First-principles data

| compound | symmetry | functional | remark | formation energy from the elements [eV atom⁻¹] |
|---|---|---|---|---|
| AgInAt4 | I-4 | AM05 | doubtful: it includes the strain energy of another functional's geometry | -0.5 |